Computed values

| compound | symmetry | theory | result |
|---|---|---|---|
| Zr$_2$Fe$_3$Ge | P6$_3$/mmc, hexagonal | r2SCAN | Fermi-level DOS projected onto Zr 4d orbitals (per eV per Zr atom) 0.49; Fermi-level DOS projected onto Fe 3d orbitals (per eV per Fe atom) 0.40; Fermi-level DOS projected onto Ge 4s orbitals (per eV per Ge atom) 0.017; Fermi-level DOS projected onto Ge 4p orbitals (per eV per Ge atom) 0.18 |
| Y$_3$Ru$_3$InGa$_8$ | Pm$\bar{3}$m, cubic | r2SCAN | Fermi-level DOS projected onto Y 4d orbitals (per eV per Y atom) 0.34; Fermi-level DOS projected onto Ru 4d orbitals (per eV per Ru atom) 0.67; Fermi-level DOS projected onto In 5s orbitals (per eV per In atom) 0.014; Fermi-level DOS projected onto In 5p orbitals (per eV per In atom) 0.32; Fermi-level DOS projected onto Ga 4s orbitals (per eV per Ga atom) 0.042; Fermi-level DOS projected onto Ga 4p orbitals (per eV per Ga atom) 0.15 |
| Y$_{11}$In$_6$Ge$_4$ | I4/mmm, tetragonal | r2SCAN | Fermi-level DOS projected onto Y 4d orbitals (per eV per Y atom) 0.44; Fermi-level DOS projected onto In 5s orbitals (per eV per In atom) 0.019; Fermi-level DOS projected onto In 5p orbitals (per eV per In atom) 0.39; Fermi-level DOS projected onto Ge 4s orbitals (per eV per Ge atom) 0.003; Fermi-level DOS projected onto Ge 4p orbitals (per eV per Ge atom) 0.14 |
| Y$_6$MgPd$_2$ | Immm, orthorhombic | r2SCAN | Fermi-level DOS projected onto Y 4d orbitals (per eV per Y atom) 1.05; Fermi-level DOS projected onto Pd 4d orbitals (per eV per Pd atom) 0.095 |
| CaAgBi | Pnma, orthorhombic | r2SCAN+rVV10 | Fermi-level DOS projected onto Ca 3d orbitals (per eV per Ca atom) 0.002; Fermi-level DOS projected onto Ag 4d orbitals (per eV per Ag atom) 0.001; Fermi-level DOS projected onto Bi 6s orbitals (per eV per Bi atom) 0.001; Fermi-level DOS projected onto Bi 6p orbitals (per eV per Bi atom) 0.007 |
| SrY$_3$In$_2$ | Pmc2$_1$, orthorhombic | r2SCAN | Fermi-level DOS projected onto Sr 4d orbitals (per eV per Sr atom) 0.21; Fermi-level DOS projected onto Y 4d orbitals (per eV per Y atom) 0.80; Fermi-level DOS projected onto In 5s orbitals (per eV per In atom) 0.008; Fermi-level DOS projected onto In 5p orbitals (per eV per In atom) 0.15 |
| Ag$_2$Mn$_3$S$_6$ | C2/m, monoclinic | r2SCAN | Fermi-level DOS projected onto Ag 4d orbitals (per eV per Ag atom) 0.039; Fermi-level DOS projected onto Mn 3d orbitals (per eV per Mn atom) 0.17; Fermi-level DOS projected onto S 3p orbitals (per eV per S atom) 0.16 |
| BaPtCuSb2 | P4/nmm | r2SCAN | Fermi-level DOS projected onto Ba 5d orbitals (per eV per Ba atom) 0.23; Fermi-level DOS projected onto Pt 5d orbitals (per eV per Pt atom) 0.28; Fermi-level DOS projected onto Cu 3d orbitals (per eV per Cu atom) 0.13; Fermi-level DOS projected onto Sb 5s orbitals (per eV per Sb atom) 0.031; Fermi-level DOS projected onto Sb 5p orbitals (per eV per Sb atom) 0.41 |
| Hf$_2$Zr$_3$Al | Pmc2$_1$, orthorhombic | r2SCAN | Fermi-level DOS projected onto Hf 5d orbitals (per eV per Hf atom) 1.07; Fermi-level DOS projected onto Zr 4d orbitals (per eV per Zr atom) 0.93; Fermi-level DOS projected onto Al 3p orbitals (per eV per Al atom) 0.33 |
| TiNbB$_4$ | P6/mmm, hexagonal | r2SCAN | Fermi-level DOS projected onto Ti 3d orbitals (per eV per Ti atom) 0.55; Fermi-level DOS projected onto Nb 4d orbitals (per eV per Nb atom) 0.56; Fermi-level DOS projected onto B 2p orbitals (per eV per B atom) 0.066 |
| MnRh$_4$Ga$_3$ | Pmmm, orthorhombic | r2SCAN | Fermi-level DOS projected onto Mn 3d orbitals (per eV per Mn atom) 0.20; Fermi-level DOS projected onto Rh 4d orbitals (per eV per Rh atom) 0.23; Fermi-level DOS projected onto Ga 4s orbitals (per eV per Ga atom) 0.011; Fermi-level DOS projected onto Ga 4p orbitals (per eV per Ga atom) 0.089 |
| ThCu$_3$Al$_2$ | Cmmm, orthorhombic | r2SCAN | Fermi-level DOS projected onto Th 6d orbitals (per eV per Th atom) 0.60; Fermi-level DOS projected onto Th 5f orbitals (per eV per Th atom) 0.23; Fermi-level DOS projected onto Cu 3d orbitals (per eV per Cu atom) 0.074; Fermi-level DOS projected onto Al 3p orbitals (per eV per Al atom) 0.31 |